Simulation summary

TM predicts that Ta₂Pb [I4/mmm, no. 139] ((110) plane strained biaxially by -2.4%) has an atomic volume of 19 Å3/atom. HSE06 gives ordered Si₀.₅Sn₀.₂₅Ge₀.₂₅ [Cc, no. 9] (+2% axial strain in the [001] direction) an atomic volume of 24 Å3/atom. PBEsol predicts that CaIrSn [P4/nmm, no. 129] has an atomic volume of 23 Å3/atom. r2SCAN gives CoSnGe [F-43m] an atomic volume of 17 Å3/atom. AM05 predicts that KBC [P6₃/mmc, no. 194] has an atomic volume of 12 Å3/atom. r2SCAN predicts that HfRuCoGa [F-43m, no. 216] has an atomic volume of 14 Å3/atom. Stillinger-Weber (force field) predicts that Zn₃S₂Te [P3m1, no. 156] ((0001) plane strained biaxially by -1.5%) has an atomic volume of 23 Å3/atom. LDA predicts that LaTa₂Ge₂ [I4/mmm, no. 139] has an atomic volume of 20 Å3/atom. HSE06 gives GdCuMnGe₂ [I-4m2, no. 119] an atomic volume of 18 Å3/atom. optPBE-vdW gives YZr2 [R-3m] an atomic volume of 26 Å3/atom. HISS gives V8Pd [I4/mmm] (at 4.5 GPa) an atomic volume of 13 Å3/atom. vdW-DF3-opt1 predicts that Ti3Cu4Si2 [P-62m] has an atomic volume of 13 Å3/atom.